## AgSrAs (11-20) surface (space group P6₃/mmc, No. 194), slab thickness = 8.9 Å
PBE+D3(BJ) results
remark: doubtful: it includes the strain energy of another functional's geometry
E_surf: 1.11 J/m^2

## AlMo₂WN₄ (010) surface (space group Cm, No. 8), slab thickness = 7.7 Å
r2SCAN+SOC results
remark: doubtful: it includes the strain energy of another functional's geometry
E_surf: 1.45 J/m^2